DFT results

According to DFT (r2SCAN), Mg6AuIn3 [P21/m] has a formation energy per atom of -0.22 eV per atom.

At the DFT (r2SCAN) level, BiInSbO6 [P4_2nm] shows a formation energy per atom of -1.46 eV per atom.

At the DFT (r2SCAN) level, ZrAgIn [P-6m2] shows a formation energy per atom of -0.24 eV per atom.

At the DFT (r2SCAN) level, Rb3YAc2O6 [C2/m] shows a formation energy per atom of -2.80 eV per atom.

At the DFT (r2SCAN) level, ScRhSb [F-43m] shows a formation energy per atom of -1.05 eV per atom.

According to DFT (r2SCAN), CsK4Cu3F12 [Im-3] has a formation energy per atom of -2.38 eV per atom.

At the DFT (r2SCAN) level, BaCa2Zn [Immm] shows a formation energy per atom of -0.09 eV per atom.

At the r²SCAN+rVV10 level, Ag2WS4 [I-42m] shows a formation energy per atom of -0.34 eV per atom.

According to DFT (r2SCAN), Y2MoRu5B2 [P4/mbm] has a formation energy per atom of -0.43 eV per atom.

At the r²SCAN+rVV10 level, CrPHS [R3m] shows a formation energy per atom of -0.36 eV per atom.

According to DFT (r2SCAN), Ag2Au3Ge [P2_1/m] has a formation energy per atom of 0.02 eV per atom.

According to r²SCAN+rVV10, C22H30N4O6 [P-1] has a formation energy per atom of -0.27 eV per atom.

According to r²SCAN+rVV10, tungsten dioxydibromide [Cc] has a formation energy per atom of -1.56 eV per atom. Measurements on WO2Br2 (phase not stated) find a formation enthalpy of -170.3 kcal/mol, or -1.477 eV/atom (298 K).

At the DFT (r2SCAN) level, Sc5CuGa4 [P4/mmm] shows a formation energy per atom of -0.57 eV per atom.

At the r²SCAN+rVV10 level, KPaTe2Cl [P2_1/m] shows a formation energy per atom of -1.50 eV per atom.

At the DFT (r2SCAN) level, CaRu2B2 [C2/c] shows a formation energy per atom of -0.41 eV per atom.

According to r²SCAN+rVV10, C16H28CoN10O10 [P-1] has a formation energy per atom of -0.41 eV per atom.

According to r²SCAN+rVV10, Y8Si3AsTe4 [R-3m] has a formation energy per atom of -1.45 eV per atom.

At the DFT (r2SCAN) level, Ba2Pt6InSi [C2/m] shows a formation energy per atom of -0.79 eV per atom.

According to DFT (r2SCAN), Cr2GeN [R-3m] has a formation energy per atom of -0.35 eV per atom.

According to DFT (r2SCAN), K2Pd(SCN)4 [P2_1/c] has a formation energy per atom of -0.19 eV per atom.

According to r²SCAN+rVV10, NH4In(C2O4)2·2H2O [P6_222] has a formation energy per atom of -1.12 eV per atom.

At the DFT (r2SCAN) level, Mg3Cu8In [P3m1] shows a formation energy per atom of -0.12 eV per atom.

According to DFT (r2SCAN), La2Ni15Rh2 [R-3m] has a formation energy per atom of -0.14 eV per atom.